Simulation summary

At the CCSD(T) embedded in RPA+ level, Co migration by the interstitial mechanism in MgO (rock-salt, charge +1, unpaired electrons: 2) (remark: The program warned of embedding_open_shell_cut; this method missed its lab check) shows a migration barrier (in all three dimensions) of 0.31 eV.